First-principles data

Formula, Space group, Case, Method, Remark, Result, expt.
BN, P-6m2, -, PBEsol on HSE06 bands + spin-orbit coupling, -, "electron mobility averaged over all directions at 300 K 34.74 cm² V⁻¹ s⁻¹; in-plane (basal) electron mobility at 300 K 50.07 cm² V⁻¹ s⁻¹; electron mobility (∥ c, 300 K) 4.063 cm² V⁻¹ s⁻¹; mean μe in the strained plane at 300 K 50.07 cm² V⁻¹ s⁻¹; electron mobility perpendicular to the strained plane at 300 K 4.063 cm² V⁻¹ s⁻¹; p-type carrier mobility at 300 K (orientational average) 89.99 cm² V⁻¹ s⁻¹", "BN (cubic, F-43m): electron mobility = 200 cm²/(V s) (300 K), hole mobility = 500 cm²/(V s) (300 K); BN (zincblende, F-43m): electron mobility = 200 cm²/(V s) (n-type, highest achieved, donor density 6e16 cm-3)"
B3N2As, I-4m2, biaxially strained by +0.8% in the (001) plane, PBEsol on HSE06 bands + spin-orbit coupling, -, "electron mobility averaged over all directions at 300 K 514.6 cm² V⁻¹ s⁻¹; mean μe in the strained plane at 300 K 714.6 cm² V⁻¹ s⁻¹; electron mobility perpendicular to the strained plane at 300 K 114.4 cm² V⁻¹ s⁻¹; p-type carrier mobility at 300 K (orientational average) 82.95 cm² V⁻¹ s⁻¹; in-plane averaged hole mobility μh (strained plane, T = 300 K) 118.3 cm² V⁻¹ s⁻¹; hole mobility perpendicular to the strained plane at 300 K 12.17 cm² V⁻¹ s⁻¹", -
argutite (GeO2), -, under 6 GPa, PBEsol on HSE06 bands + spin-orbit coupling, -, "electron mobility averaged over all directions at 300 K 392.7 cm² V⁻¹ s⁻¹; in-plane (basal) electron mobility at 300 K 342.6 cm² V⁻¹ s⁻¹; electron mobility (∥ c, 300 K) 492.8 cm² V⁻¹ s⁻¹", -
ordered Ge0.5Si0.5C, P-6m2, -, PBEsol on HSE06 bands + spin-orbit coupling, -, "electron mobility averaged over all directions at 300 K 156.2 cm² V⁻¹ s⁻¹; in-plane (basal) electron mobility at 300 K 208.1 cm² V⁻¹ s⁻¹; electron mobility (∥ c, 300 K) 52.28 cm² V⁻¹ s⁻¹; μe along the stress axis at 300 K 208.1 cm² V⁻¹ s⁻¹; electron mobility μe at 300 K averaged over directions normal to the stress axis 130.2 cm² V⁻¹ s⁻¹; p-type carrier mobility at 300 K (orientational average) 50.43 cm² V⁻¹ s⁻¹", -
3C-SiC, -, biaxially strained by +3% in the (110) plane, PBEsol on HSE06 bands + spin-orbit coupling, -, "electron mobility averaged over all directions at 300 K 1717 cm² V⁻¹ s⁻¹; mean μe in the strained plane at 300 K 1802 cm² V⁻¹ s⁻¹; electron mobility perpendicular to the strained plane at 300 K 1548 cm² V⁻¹ s⁻¹; p-type carrier mobility at 300 K (orientational average) 385.1 cm² V⁻¹ s⁻¹; in-plane averaged hole mobility μh (strained plane, T = 300 K) 165.6 cm² V⁻¹ s⁻¹; hole mobility perpendicular to the strained plane at 300 K 823.9 cm² V⁻¹ s⁻¹", "unstrained SiC (3C, F-43m): electron mobility = 1000 cm²/(V s) (300 K, Hall mobility), hole mobility = 100 cm²/(V s) (298 K)"
ScAlN2, R-3m, -, PBEsol on HSE06 bands + spin-orbit coupling, doubtful, "electron mobility averaged over all directions at 300 K 530.5 cm² V⁻¹ s⁻¹; in-plane (basal) electron mobility at 300 K 518.3 cm² V⁻¹ s⁻¹; electron mobility (∥ c, 300 K) 554.8 cm² V⁻¹ s⁻¹; mean μe in the strained plane at 300 K 518.3 cm² V⁻¹ s⁻¹; electron mobility perpendicular to the strained plane at 300 K 554.8 cm² V⁻¹ s⁻¹; p-type carrier mobility at 300 K (orientational average) 329.7 cm² V⁻¹ s⁻¹", -
CsAu, Pm-3m, -, PBEsol on HSE06 bands + spin-orbit coupling, -, "electron mobility averaged over all directions at 300 K 163.0 cm² V⁻¹ s⁻¹; mean μe in the strained plane at 300 K 163.0 cm² V⁻¹ s⁻¹; electron mobility perpendicular to the strained plane at 300 K 163.0 cm² V⁻¹ s⁻¹; p-type carrier mobility at 300 K (orientational average) 379.7 cm² V⁻¹ s⁻¹; in-plane averaged hole mobility μh (strained plane, T = 300 K) 379.7 cm² V⁻¹ s⁻¹; hole mobility perpendicular to the strained plane at 300 K 379.7 cm² V⁻¹ s⁻¹", -
MgB2C2, P-3m1, -, PBEsol on HSE06 bands + spin-orbit coupling, -, "electron mobility averaged over all directions at 300 K 173.2 cm² V⁻¹ s⁻¹; in-plane (basal) electron mobility at 300 K 131.2 cm² V⁻¹ s⁻¹; electron mobility (∥ c, 300 K) 257.3 cm² V⁻¹ s⁻¹; p-type carrier mobility at 300 K (orientational average) 210.0 cm² V⁻¹ s⁻¹; basal-plane hole mobility at 300 K 40.76 cm² V⁻¹ s⁻¹; c-axis hole mobility at 300 K 548.4 cm² V⁻¹ s⁻¹", -